Simulation summary

r2SCAN+rVV10 predicts that Sr3ZnGa (space group Cmcm, no. 63) has a bulk modulus B of 24 GPa.
r2SCAN meta-GGA gives LuIn2Sn (space group P4/mmm, no. 123) a bulk modulus B of 63 GPa.
r2SCAN meta-GGA predicts that DyRuB2 (space group Pnma, no. 62) has a bulk modulus B of 196 GPa.
r2SCAN+rVV10 predicts that ordered AgGa0.5Al0.5Te2 (space group I-4, no. 82) has a bulk modulus B of 50 GPa.
r2SCAN meta-GGA gives Li3RuO4 (space group P2/c) a bulk modulus B of 100 GPa.
r2SCAN meta-GGA gives CrSb2S4Br (space group C2/m, no. 12) a bulk modulus B of 29 GPa.
r2SCAN+rVV10 predicts that Pd5AlI2 (space group I4/mmm) has a bulk modulus B of 40 GPa.
r2SCAN meta-GGA predicts that Nb2NiSi2 (space group C2/m) has a bulk modulus B of 214 GPa.
r2SCAN meta-GGA gives Ba2SmSbO6 (space group Fm-3m) a bulk modulus B of 141 GPa.
r2SCAN+rVV10 gives YPS (space group Pnma, no. 62) a bulk modulus B of 89 GPa.
r2SCAN+rVV10 gives K2MnBr5 (space group Cmcm, no. 63) a bulk modulus B of 14 GPa.
r2SCAN meta-GGA predicts that LaCoGeN (space group P4/nmm, no. 129) has a bulk modulus B of 145 GPa.
r2SCAN meta-GGA gives Ca3LaTe4 (space group Pm-3m, no. 221) a bulk modulus B of 45 GPa.
r2SCAN meta-GGA gives Hf4N (space group Pm-3m, no. 221) a bulk modulus B of 153 GPa.
r2SCAN+rVV10 gives Ag2HgGeSe2S2 (space group C2, no. 5) a bulk modulus B of 41 GPa.
r2SCAN meta-GGA predicts that Fe5Co6Ga (space group Immm) has a bulk modulus B of 203 GPa.